Computed values

At the HISS + transition-state theory with r²SCAN prefactors level, H_i defect in amorphous In-Ga oxide, cation ratio In:Ga = 1:5 (180-atom supercell, sample 3) (remark: a learned potential made the glass; the activation energy is too high, to judge by measurements) shows an E_a(D) of the defect (q = +1, 100–400 °C) of 1.59 eV and a log10 D_0 (cm²/s), q = +1, 100–400 °C of -1.2. At the r²SCAN+rVV10 level, the band of the Ga-C stretch of CH3 bonded to Ga (one mode per cell) at the reacting site after the step AlMe2* → AlMe* + Me* (earlier: AlMe3 monomer dissociates at its bond to Me) on clean a-InGaZnO4 (1.2 nm² surface cell) (remark: not checked against measurements; one small patch, and a learned potential made the glass; the product may have lower forms) shows an absolute IR intensity A per cell (E-field perpendicular to the surface) of 4.3 km/mol. At the r²SCAN on HSE06 geometries level, C on O's site next to Mg on Hf's site in monoclinic HfO2 [P21/c] (charge 0, spin 1, on the O site with 3 Hf at a mean 2.08 Å, about C1 symmetry, nucleus: O with 1 C at 1.33 Å, 1 Mg at 2.15 Å and 2 Hf at 2.18 to 2.73 Å, 1.33 Å from the atom with the most spin) (remark: the ground state is unsure; in a test radical the isotropic part was over 25% off the all-electron value) shows a ¹⁷O Fermi contact term of -25.1 MHz and a uniaxial hyperfine constant b of the oxygen-17 nucleus (A∥ = a + 2b) of 11.9 MHz. According to HSE06, chromium diffusing interstitially in wurtzite beryllium monoxide (path: the lowest for long-range travel, charge 0) (remark: the supercell may bias an open shell's anisotropy; not checked against measurements) has a strain derivative of the migration barrier for biaxial strain in the (001) plane (tensile positive) of -259 meV/%, a min. dE_m/dε over orientations (uniaxial stress ∥ [100], tensile ε > 0) of -165 meV/% and a max. dE_m/dε over orientations (uniaxial stress ∥ [100], tensile ε > 0) of 38 meV/%. According to HSE06 ΔSCF on r²SCAN+rVV10 geometries, a Cl atom (in Cl4H5HfN3Ta; bonded to Ta; Cl-Ta 2.40 Å) of the adsorbed product of the step Hf-N-H* + TaCl5 → Hf-N-TaCl4* + HCl (earlier: HfCl4 binds at N-H and loses Cl as HCl, then NH3 replaces the grafted group's Cl with NH2, releasing HCl (three times)) on β-Si3N4(0001) with 6.0 NH2 and 6.0 NH per nm² (coverage 0.67 per nm²) (remark: not checked against measurements; the product may have lower forms) has a Cl 2p3/2 BE shift from the 5-atom average of Cl bonded to Ta in gas-phase TaCl5 of -4.74 eV. At the r²SCAN+rVV10 level, single Hf atom on suspended single-layer 1T-HfSe2 with one V_Se in the top face (remark: this method missed its lab check; may not be converged) shows a transition-state energy relative to the isolated atom, for passage through the sheet of -3.02 eV, an energy change on moving one Hf atom from the bulk to the transition state for crossing the sheet of 3.67 eV and an energy difference between the penetration transition state and an adatom on the pristine sheet, positive if the transition state is higher of 1.49 eV. According to HSE06 ΔSCF on r²SCAN+rVV10 geometries, a Hf atom (in C7H11HfN; bonded to N and 5 C, and to 2 O of the surface) of the adsorbed product of the step O-H* + O-Hf(C5H5)(NMe2)2* → (O)2Hf(C5H5)(NMe2)* + HNMe2 (earlier: HfCp(NMe2)3 binds at O-H and loses NMe2 as HNMe2) on hydroxylated (0001) surface of hexagonal La2O3 with 10.0 OH groups per nm² (adsorbed at a surface density of 0.83 × 10¹⁴ per cm²) (remark: not checked against measurements; one of several forms of this termination; the surface is metastable, as it has a lower form; the product may have lower forms; a little less sure, as it converged slowly; less sure for a transition metal in a compound) has a Hf 4f7/2 binding energy shift with respect to Hf coordinated by 3 N and 5 C in gas-phase CpHf(NMe2)3 of -1.17 eV. At the HSE06 level, interstitial chromium (Cr_i) in rhombohedral Bi3 Sb1 Te6 [R-3m, No. 166] (ordered alloy) (remark: a lower state may be missing; this method missed its lab check on levels) shows a zero-phonon line for electron capture in charge state +2 of 0.38 eV, a relaxation energy E_rel (electron capture, initial charge +2) of 0.09 eV, an emission peak energy for radiative electron capture in charge state +2 of 0.29 eV and a full width at half maximum of the emission band at room temperature for electron capture at charge +2 of 0.16 eV. At the ωB97M-V//r²SCAN+rVV10 level, dicobalt hexacarbonyl tert-butylacetylene adsorbed on Si(100)-(2×1), with one F on each dimer atom (coverage 0.42 × 10¹⁴ cm⁻², molecular state) (remark: not checked against measurements) shows an adsorption energy, negative when adsorption is favourable of -0.93 eV. According to r2SCAN, C on Si's site near the interface of pseudomorphic Si0.75Ge0.25 on Si(001) (3.4 Å into the Si from interface 1) (remark: one site in one model; shallow levels aren't counted) has a charge state stable throughout the band gap of Si0.75Ge0.25 of 0.00 e. According to r²SCAN+rVV10, cubic-phase TaN (100) surface, bare before adsorption, with 1.3 × 10¹⁴ H atoms/cm² adsorbed (0.77 nm² supercell) (remark: from a provisional projection; the starting surface has a lower form) has an average ICOHP of the H-Ta bonds for added H coordinated to 1 Ta of -4.01 eV and a mean BO(H–Ta) by ICOBI, added H bonded to 1 Ta of 0.74. At the r²SCAN on HSE06 geometries level, vanadium (V, which isn't a vacancy) on Si's site next to interstitial C in 4H-SiC [P63mc] (4H polytype, charge +1, spin 1, on the quasi-cubic site of Si, about C3v symmetry, nucleus: C with 3 Si at 1.85 to 1.86 Å and 1 V at 1.97 Å, 1.97 Å from the atom with the most spin, mean of 3 alike) (remark: the ground state is unsure; in a test radical the isotropic part was over 25% off the all-electron value) shows an isotropic HFCC for ¹³C of 3.13 MHz and an anisotropic ¹³C HFC A_aniso (A∥ = A_iso + 2A_aniso) of 4.02 MHz. According to PW6B95-D3(BJ)//ωB97X-D3(BJ), the gas-phase ligand exchange Ta((CH3)3CN)(N(CH3)2)3 + SiH2Cl2 → Ta((CH3)3CN)(N(CH3)2)2Cl + SiH2ClN(CH3)2 (remark: not checked against measurements) has a ΔH_rxn at 298 K of -71.5 kJ mol⁻¹. According to PBEsol, erbium-doped HfO2, antipolar orthorhombic phase (Pbca), 6.25% of cation sites doped, 1.56% of oxygen sites vacant as compensation (coherent with the (001) plane of the polar phase at +2% biaxial strain, in its own most stable orientation, one SQS supercell (Hf30Er2O63)) (remark: not checked against measurements) has an energy referenced to the polar Pca21 film of -19.8 meV per formula unit. According to PBEsol, an ordered alloy formed by replacing 1 out of every 8 N atoms with O in aluminium nitride (AlN) [P63mc, No. 186] (wurtzite structure, neutral Al8N7O cell of symmetry P1) (remark: may be of another magnetic state; a metastable form, as the cell has a lower one with no load) has a lattice constant a_avg expressed for the parent unit cell of 3.117 angstrom, a mean c lattice constant per host cell of 5.060 angstrom, an average unit-cell angle α referred to the host lattice of 89.99 deg and a mean lattice angle β of the host cell of 90.01 deg. At the HSE06//r²SCAN+rVV10 level, GaN(10-10), with one OH on each top Ga and one H on each top N, after replacing 4.1 OH per nm² by Br (0.99 nm² cell) shows a HOMO level of the slab's upper half relative to vacuum of -7.10 eV and a CBM of the slab's upper half vs. vacuum of -4.03 eV. At the DD-PBE0 on r²SCAN geometries level, interstitially incorporated Mo in amorphous Sc2O3 (+6 charge state, Fermi level at the middle of the gap, averaged over supercells using the most stable site in each) (remark: not checked against measurements; a learned potential made the glass) shows a solution energy referenced to the isolated Mo atom of -4.90 eV. According to HSE06 on r²SCAN geometries, an O atom (of a hydroxyl; neighbours Ga at 2.00 Å (which has 5 O), Ga at 2.14 Å (5 O), Zn at 2.15 Å (4 O); H at 0.976 Å; 0.98 Å from the defect) at interstitial H (charge -1; as a hydroxyl; nearest metals Ga at 2.5 Å, Zn at 2.6 Å, Ga at 2.7 Å, Zn at 2.7 Å and Zn at 2.9 Å) in amorphous Ga-Zn-O with Ga:Zn = 2:1 (remark: such values missed their lab check; a learned potential made the glass; metals trap two of the electrons; includes a lasting rearrangement of the glass) has a nuclear quadrupole coupling constant C_Q of ¹⁷O of -5.79 MHz and a η_Q of 0.46. At the PBEsol level, a single Au atom adsorbed at the B step edge (triangular microfacet) of Os(0001) (remark: the same calculation in r2SCAN+rVV10 missed its lab check on barriers) shows an upper-terrace diffusion barrier (hopping) of 0.150 eV, a migration barrier along the step bottom, by hopping of 0.512 eV, a barrier for adatom descent by rolling over the step edge, from the upper-edge site of 0.347 eV and an E_ES (hopping), descent saddle relative to terrace saddle of 0.048 eV. At the r²SCAN+rVV10 level, rock-salt AlN co-doped with 16.7 at.% Ga and 16.7 at.% Gd (cation basis) (zero pressure, one Al32Ga8Gd8N48 SQS) shows an effective CN of Al of 5.4, an average first-shell bond length of Al of 2.048 angstrom, an effective CN of Gd of 5.9, an average first-shell bond length of Gd of 2.318 angstrom, an effective CN of Ga of 4.8 and an average first-shell bond length of Ga of 2.074 angstrom. According to HISS + one-dimensional multiphonon theory with HSE06 coupling, the silver–vacancy complex (Ag_Zn–Vac_Zn) in B4 zinc monoxide (total spin moment of 0 μB in the -1 charge state and 1 μB in the -2 charge state) (remark: a lower electronic state was found; other routes probably dominate; depends on where the coupling is taken; such values missed their lab check badly, and real capture can be far faster) has a direct non-radiative multiphonon capture cross-section for holes at room temperature, defect initially in charge state -2 of 1.9e-15 cm². At the CCSD(T)//ωB97X-D3(BJ) level, the protonolysis reaction WF6(g) + PH3(g) → W(PH2)F5(g) + HF(g) (remark: the same calculation in ωB97M-V missed its lab check on activation energies; its basis overbinds saddles with such heavy atoms, so the barrier is probably too low) shows a singlet TS enthalpy relative to isolated reactants (T = 298 K) of 169.5 kJ mol⁻¹. At the HSE06 level, vanadium (V, which isn't a vacancy) on B's site in Al7BN8 [Cm] (an ordered alloy, with the pure elements as reservoirs) (remark: a hybrid suits this metal reservoir poorly; not checked against measurements) shows a ΔH_f (E_F = E_VBM + E_g/2) of -1.71 eV, an equilibrium charge state for a mid-gap Fermi level of 0.00 e, a formation energy at the VBM for charge state +2 of -4.65 eV, a formation energy at the VBM for charge state +1 of -3.59 eV, a formation energy at the VBM for charge state 0 of -1.71 eV and a formation energy at the VBM for charge state -1 of 2.29 eV. According to PBEsol on HSE06 geometries, the magnesium–nitrogen complex (Mg_Ti–N_O) in anatase titanium(IV) oxide [I41/amd, No. 141] (charge 0, spin 1/2, about Cs symmetry, nucleus: Ti with 5 O at 1.85 to 2.11 Å and 1 N at 1.95 Å, 1.95 Å from the atom with the most spin) has an A_iso(⁴⁷Ti) of 3.58 MHz, a dipolar hyperfine constant T for ⁴⁷Ti (A∥ = a_iso + 2T) of 0.28 MHz, a C_Q(⁴⁷Ti) of 25.8 MHz and an atomic spin population (Voronoi partitioning) of -0.011 electrons.